First-principles data

According to DFT-r2SCAN, InGa5NPSb4 in Pmm2 (remark: doubtful: the cell and its end members may not have kept one structure) has an energy of mixing from In6NPSb4 and Ga6NPSb4 in the Pmm2 structure of -37.88 meV/atom.